Computed values

r2SCAN+rVV10 run on LiCr2TiSe6 [P-3m1] finished: intraband plasma frequency = 1.92 eV, √⟨v_F²⟩ = 3.05 ×10⁵ m/s, bulk resistivity × electron mean free path = 42.8 ×10⁻¹⁶ Ω m², minimum unscreened plasma frequency = 0.34 eV, largest principal plasma frequency = 2.33 eV, figure of merit ρλ along the optimal transport axis = 28.9 ×10⁻¹⁶ Ω m²
DFT (r2SCAN) run on Y3Au2Al4 [C2/m] finished: intraband plasma frequency = 2.96 eV, √⟨v_F²⟩ = 4.27 ×10⁵ m/s, bulk resistivity × electron mean free path = 25.9 ×10⁻¹⁶ Ω m², minimum unscreened plasma frequency = 2.37 eV, largest principal plasma frequency = 3.71 eV, figure of merit ρλ along the optimal transport axis = 17.3 ×10⁻¹⁶ Ω m²
r2SCAN+rVV10 run on monoclinic CoPdTe₄ [C2/m] finished: intraband plasma frequency = 4.14 eV, √⟨v_F²⟩ = 7.23 ×10⁵ m/s, bulk resistivity × electron mean free path = 22.0 ×10⁻¹⁶ Ω m², minimum unscreened plasma frequency = 3.26 eV, largest principal plasma frequency = 4.76 eV, figure of merit ρλ along the optimal transport axis = 16.8 ×10⁻¹⁶ Ω m²
DFT (r2SCAN) run on orthorhombic Sc₃InAl [Cmcm] finished: intraband plasma frequency = 2.94 eV, √⟨v_F²⟩ = 3.30 ×10⁵ m/s, bulk resistivity × electron mean free path = 20.5 ×10⁻¹⁶ Ω m², minimum unscreened plasma frequency = 2.45 eV, largest principal plasma frequency = 3.19 eV, figure of merit ρλ along the optimal transport axis = 18.1 ×10⁻¹⁶ Ω m²
DFT (r2SCAN) run on ScMnNi [Imma] finished: intraband plasma frequency = 3.48 eV, √⟨v_F²⟩ = 3.53 ×10⁵ m/s, bulk resistivity × electron mean free path = 15.8 ×10⁻¹⁶ Ω m², minimum unscreened plasma frequency = 3.11 eV, largest principal plasma frequency = 4.08 eV, figure of merit ρλ along the optimal transport axis = 10.7 ×10⁻¹⁶ Ω m²
DFT (r2SCAN) run on tetragonal CaZn₄ [I4/mmm] finished: intraband plasma frequency = 7.31 eV, √⟨v_F²⟩ = 8.99 ×10⁵ m/s, bulk resistivity × electron mean free path = 8.75 ×10⁻¹⁶ Ω m², minimum unscreened plasma frequency = 6.90 eV, largest principal plasma frequency = 7.50 eV, figure of merit ρλ along the optimal transport axis = 8.06 ×10⁻¹⁶ Ω m²
DFT (r2SCAN) run on hexagonal Ti₅Sb₃ [P6₃/mcm] finished: intraband plasma frequency = 2.13 eV, √⟨v_F²⟩ = 2.16 ×10⁵ m/s, bulk resistivity × electron mean free path = 27.9 ×10⁻¹⁶ Ω m², minimum unscreened plasma frequency = 1.63 eV, largest principal plasma frequency = 2.88 eV, figure of merit ρλ along the optimal transport axis = 17.8 ×10⁻¹⁶ Ω m²
DFT (r2SCAN) run on cubic Ca₂PtAg [Fm3̄m] finished: intraband plasma frequency = 5.28 eV, √⟨v_F²⟩ = 6.45 ×10⁵ m/s, bulk resistivity × electron mean free path = 13.0 ×10⁻¹⁶ Ω m²
DFT (r2SCAN) run on tetragonal Y₄Ir₃Au [P4/mmm] finished: intraband plasma frequency = 5.18 eV, √⟨v_F²⟩ = 6.72 ×10⁵ m/s, bulk resistivity × electron mean free path = 13.6 ×10⁻¹⁶ Ω m², minimum unscreened plasma frequency = 5.10 eV, largest principal plasma frequency = 5.22 eV, figure of merit ρλ along the optimal transport axis = 13.2 ×10⁻¹⁶ Ω m²
DFT (r2SCAN) run on tetragonal CaMg₃In₄ [P4/mmm] finished: intraband plasma frequency = 6.85 eV, √⟨v_F²⟩ = 11.1 ×10⁵ m/s, bulk resistivity × electron mean free path = 12.2 ×10⁻¹⁶ Ω m², minimum unscreened plasma frequency = 6.65 eV, largest principal plasma frequency = 6.95 eV, figure of merit ρλ along the optimal transport axis = 12.2 ×10⁻¹⁶ Ω m²
r2SCAN+U run on CsPu2F8 [C2/m] finished: intraband plasma frequency = 0.18 eV, √⟨v_F²⟩ = 0.18 ×10⁵ m/s, bulk resistivity × electron mean free path = 327 ×10⁻¹⁶ Ω m², minimum unscreened plasma frequency = 0.04 eV, largest principal plasma frequency = 0.30 eV, figure of merit ρλ along the optimal transport axis = 133 ×10⁻¹⁶ Ω m²
DFT (r2SCAN) run on tetragonal Ni₂IrSn [P4/mmm] finished: intraband plasma frequency = 4.08 eV, √⟨v_F²⟩ = 3.93 ×10⁵ m/s, bulk resistivity × electron mean free path = 13.1 ×10⁻¹⁶ Ω m², minimum unscreened plasma frequency = 3.19 eV, largest principal plasma frequency = 4.46 eV, figure of merit ρλ along the optimal transport axis = 11.8 ×10⁻¹⁶ Ω m²